DFT results

HSE06 on r2SCAN geometries gives a Zn atom (bonded to 4 O; 3.24 Å from the defect) at interstitial H (charge +1; as a hydroxyl; nearest metals Ga at 2.3 Å, Ga at 2.7 Å, In at 2.8 Å, Zn at 2.9 Å and In at 3.0 Å) in amorphous InGaZnO4 cooled from the melt at 3 K/ps (remark: such values missed their lab check; a learned potential made the glass; includes a lasting rearrangement of the glass) a ⁶⁷Zn C_Q of 37.8 MHz.